Simulation summary

According to PET-OMAD-S (machine-learned potential), tetragonal Ag2TiHf in P4mm, No. 99 has a cell volume per atom of 18 Å³/atom.

At the HSE06 hybrid DFT level, monoclinic Sn2Ge2SSe3 in Cm, No. 8 shows a cell volume per atom of 25 Å³/atom.

At the r2SCAN meta-GGA level, rhombohedral Fe9Zr2Hf in R-3m, No. 166 shows a cell volume per atom of 14 Å³/atom.

At the PET-OMat-S (machine-learned potential) level, Ta3TiP4 in C2 shows a cell volume per atom of 16 Å³/atom.

According to r2SCAN meta-GGA, cubic Ce2S3O in Pn-3m, No. 224 has a cell volume per atom of 21 Å³/atom.

At the SevenNet-l3i5 (machine-learned potential) level, cubic RhO2 (rhodium dioxide) in Pa-3, No. 205 shows a cell volume per atom of 10 Å³/atom.

According to r2SCAN meta-GGA, trigonal GaZn2Au2Sc in P-3m1, No. 164 has a cell volume per atom of 17 Å³/atom.

At the GGA-PBEsol level, orthorhombic Ni5PdFe3Mn in Pmm2, No. 25 shows a cell volume per atom of 11 Å³/atom.

According to PET-OMat-S (machine-learned potential), Ag6P2TeS7 in Pm has a cell volume per atom of 23 Å³/atom.

According to rVV10, triclinic AgP2F12 in P-1, No. 2 has a cell volume per atom of 13 Å³/atom.

According to r2SCAN meta-GGA, monoclinic Hg3MgO2S2 in C2, No. 5 has a cell volume per atom of 20 Å³/atom.

At the r2SCAN meta-GGA level, V5Se3S in Cm shows a cell volume per atom of 15 Å³/atom.

According to r2SCANh, tetragonal Al2CuLiSe4 in I-42m, No. 121 has a cell volume per atom of 22 Å³/atom.

According to PET-OMat-S (machine-learned potential), DyNiSb2 in P4/nmm has a cell volume per atom of 22 Å³/atom.

At the GGA-PBEsol level, SrRu2SiP in I4mm shows a cell volume per atom of 17 Å³/atom.

At the PET-OMat-S (machine-learned potential) level, orthorhombic Cu5Co2 in Immm, No. 71 shows a cell volume per atom of 12 Å³/atom.